Calculated properties

With optB86b-vdW on r²SCAN geometries, we obtain for germanium diffusing by the vacancy mechanism in Ti$_{2}$AlN in P6$_{3}$/mmc (Al-site substitutional–vacancy pair, vacancy also on the Al site) (remark: the same calculation in r2SCAN missed its lab check; diffusion in real samples may be far faster) an E$_{a}$ for diffusion, equilibrium c$_{v}$, vs. bulk Al of 3.70 eV.
Calculations on nickel diffusing by the vacancy mechanism in Mo$_{3}$Si in Pm$\bar{3}$n (substitutional on the Mo site, paired with a Mo vacancy, chemical potentials limited by the elemental phases or spontaneous vacancy formation, competing compounds neglected) with optB86b-vdW on r²SCAN geometries (remark: the same calculation in r2SCAN missed its lab check; an upper bound; diffusion in real samples may be far faster) yield a Mo-rich activation energy for diffusion via equilibrium vacancies of 3.72 eV and a Si-rich activation energy for diffusion via equilibrium vacancies of 3.31 eV.
With PBEsol on r²SCAN geometries, we obtain for rhodium diffusing by the vacancy mechanism in HfB$_{2}$ in P6/mmm (substitutional on the Hf site, paired with a Hf vacancy, chemical potentials limited by the elemental phases or spontaneous vacancy formation, competing compounds neglected) (remark: the same calculation in r2SCAN missed its lab check; may not be converged with the cell's size; diffusion in real samples may be far faster) a Hf-rich activation energy for diffusion via equilibrium vacancies of 9.79 eV and a B-rich activation energy for diffusion via equilibrium vacancies of 6.55 eV.
With optB86b-vdW on r²SCAN geometries, we obtain for antimony diffusing by the vacancy mechanism in OsAl in Pm$\bar{3}$m (substitutional on the Al site, paired with an Al vacancy, chemical potentials limited by the elemental phases or spontaneous vacancy formation, competing compounds neglected) (remark: the same calculation in r2SCAN missed its lab check; an upper bound; diffusion in real samples may be far faster) an Os-rich activation energy for diffusion via equilibrium vacancies of 5.54 eV and an Al-rich activation energy for diffusion via equilibrium vacancies of 6.27 eV.
With PBEsol on r²SCAN geometries, we obtain for beryllium diffusing by the vacancy mechanism in V$_{2}$AlC in P6$_{3}$/mmc (Al-site substitutional–vacancy pair, vacancy also on the Al site) (remark: the same calculation in r2SCAN missed its lab check; diffusion in real samples may be far faster) an E$_{a}$ for diffusion, equilibrium c$_{v}$, vs. bulk Al of 3.85 eV.
With DFT (r2SCAN), we obtain for aluminum vacancy migration in RhAl in Pm$\bar{3}$m (self-diffusion, element-rich limits from the pure elements or the onset of spontaneous vacancy formation, other compounds neglected) (remark: this method missed its lab check; diffusion in real samples may be far faster) a Rh-rich activation energy for diffusion via equilibrium vacancies of 2.19 eV and an Al-rich activation energy for diffusion via equilibrium vacancies of 3.97 eV.
Calculations on Pt migration by the vacancy mechanism in ZrB2 in P6/mmm (on Zr's site, paired with a vacancy of Zr, rich limits set by the pure elements or spontaneous vacancies, ignoring other compounds) with PBEsol on r²SCAN geometries (remark: the same calculation in r2SCAN missed its lab check; may not be converged with the cell's size; an upper bound; diffusion in real samples may be far faster) yield a Zr-rich activation energy for diffusion via equilibrium vacancies of 9.90 eV and a B-rich activation energy for diffusion via equilibrium vacancies of 6.66 eV.
Calculations on bismuth diffusing by the vacancy mechanism in TiN in Fm$\bar{3}$m (substitutional on the Ti site, paired with a Ti vacancy, chemical potentials limited by the elemental phases or spontaneous vacancy formation, competing compounds neglected) with DFT (r2SCAN) (remark: this method missed its lab check; diffusion in real samples may be far faster) yield a Ti-rich activation energy for diffusion via equilibrium vacancies of 5.32 eV and a N-rich activation energy for diffusion via equilibrium vacancies of 3.11 eV.
Calculations on chromium diffusing by the vacancy mechanism in Ru$_{2}$Al$_{3}$ in I4/mmm (substitutional on the Al site, paired with an Al vacancy, chemical potentials limited by the elemental phases or spontaneous vacancy formation, competing compounds neglected) with DFT (r2SCAN) (remark: this method missed its lab check; an upper bound; diffusion in real samples may be far faster) yield a Ru-rich activation energy for diffusion via equilibrium vacancies of 2.87 eV and an Al-rich activation energy for diffusion via equilibrium vacancies of 4.15 eV.
With PBEsol on r²SCAN geometries, we obtain for Sb migration by the vacancy mechanism in Mo2C in Pbcn (on Mo's site, paired with a vacancy of Mo, axes a < c < b, rich limits set by the pure elements or spontaneous vacancies, ignoring other compounds) (remark: the same calculation in r2SCAN missed its lab check; diffusion in real samples may be far faster) a Mo-rich activation energy for diffusion via equilibrium vacancies of 5.06 eV and a C-rich activation energy for diffusion via equilibrium vacancies of 4.75 eV.
With RPBE on r²SCAN geometries, we obtain for iridium diffusing by the vacancy mechanism in Au in Fm$\bar{3}$m (Au-site substitutional–vacancy pair, vacancy also on the Au site) (remark: the same calculation in r2SCAN missed its lab check on differences between solutes) an intrinsic diffusion activation energy (equilibrium vacancies) of 1.70 eV and an E$_{a}$ for diffusion at constant c$_{v}$ of 1.42 eV.
With DFT (r2SCAN), we obtain for lithium diffusing by the vacancy mechanism in NbN in P$\bar{6}$m2 (substitutional on the Nb site, paired with a Nb vacancy, chemical potentials limited by the elemental phases or spontaneous vacancy formation, competing compounds neglected) (remark: this method missed its lab check; diffusion in real samples may be far faster) a Nb-rich activation energy for diffusion via equilibrium vacancies of 5.19 eV and a N-rich activation energy for diffusion via equilibrium vacancies of 2.53 eV.
Calculations on tantalum diffusing by the vacancy mechanism in Ti$_{3}$SiC$_{2}$ in P6$_{3}$/mmc (from substitutional Ta on the Si sublattice plus an Si vacancy, the most stable pair having Ta on an Ti site) with DFT (r2SCAN) (remark: this method missed its lab check; diffusion in real samples may be far faster) yield an E$_{a}$ for diffusion, equilibrium c$_{v}$, vs. bulk Si of 3.29 eV.
With DFT (r2SCAN), we obtain for lanthanum diffusing by the vacancy mechanism in MoP in P$\bar{6}$m2 (substitutional on the Mo site, paired with a Mo vacancy, chemical potentials limited by the elemental phases or spontaneous vacancy formation, competing compounds neglected) (remark: this method missed its lab check; a structure wasn't relaxed in its final electronic state; a saddle isn't fully relaxed; an upper bound; diffusion in real samples may be far faster) a Mo-rich activation energy for diffusion via equilibrium vacancies of 5.79 eV and a P-rich activation energy for diffusion via equilibrium vacancies of 4.38 eV.
Calculations on Li migration by the vacancy mechanism in IrSi in Pnma (on Si's site, paired with a vacancy of Si, axes b < a < c, rich limits set by the pure elements or spontaneous vacancies, ignoring other compounds) with RPBE on r²SCAN geometries (remark: the same calculation in r2SCAN missed its lab check; diffusion in real samples may be far faster) yield an Ir-rich activation energy for diffusion via equilibrium vacancies of 2.47 eV and a Si-rich activation energy for diffusion via equilibrium vacancies of 3.79 eV.
Calculations on antimony diffusing by the vacancy mechanism in CuAl$_{2}$ in I4/mcm (substitutional on the Al site, paired with an Al vacancy, chemical potentials limited by the elemental phases or spontaneous vacancy formation, competing compounds neglected) with optB86b-vdW on r²SCAN geometries (remark: the same calculation in r2SCAN missed its lab check; an upper bound; diffusion in real samples may be far faster) yield a Cu-rich activation energy for diffusion via equilibrium vacancies of 1.57 eV and an Al-rich activation energy for diffusion via equilibrium vacancies of 1.81 eV.
Calculations on potassium diffusing by the vacancy mechanism in Mo in Im$\bar{3}$m (Mo-site substitutional–vacancy pair, vacancy also on the Mo site) with DFT (r2SCAN) (remark: this method missed its lab check on differences between solutes) yield an intrinsic diffusion activation energy (equilibrium vacancies) of 3.91 eV and an E$_{a}$ for diffusion at constant c$_{v}$ of 0.80 eV.
With DFT (r2SCAN), we obtain for antimony diffusing by the vacancy mechanism in NiAl in Pm$\bar{3}$m (solute Sb substituted for Ni plus an Ni vacancy as the starting pair, whose minimum-energy configuration has Sb on the Al site, rich conditions bounded by the pure elements or by vacancies forming spontaneously, ignoring competing phases) (remark: this method missed its lab check; may not be converged with the cell's size; an upper bound; diffusion in real samples may be far faster) a Ni-rich activation energy for diffusion via equilibrium vacancies of 2.89 eV and an Al-rich activation energy for diffusion via equilibrium vacancies of 1.84 eV.
With optB86b-vdW on r²SCAN geometries, we obtain for silicon diffusing by the vacancy mechanism in Hf in P6$_{3}$/mmc (Hf-site substitutional–vacancy pair, vacancy also on the Hf site) (remark: the same calculation in r2SCAN missed its lab check on differences between solutes) an intrinsic diffusion activation energy (equilibrium vacancies) of 3.22 eV and an E$_{a}$ for diffusion at constant c$_{v}$ of 0.90 eV.
With DFT (r2SCAN), we obtain for silver vacancy migration in Ag in Fm$\bar{3}$m (host-atom diffusion) an intrinsic diffusion activation energy (equilibrium vacancies) of 1.45 eV.
With RPBE on r²SCAN geometries, we obtain for chromium diffusing by the vacancy mechanism in AuAl$_{2}$ in Fm$\bar{3}$m (substitutional on the Al site, paired with an Al vacancy, chemical potentials limited by the elemental phases or spontaneous vacancy formation, competing compounds neglected) (remark: the same calculation in r2SCAN missed its lab check; diffusion in real samples may be far faster) an Au-rich activation energy for diffusion via equilibrium vacancies of 1.70 eV and an Al-rich activation energy for diffusion via equilibrium vacancies of 2.33 eV.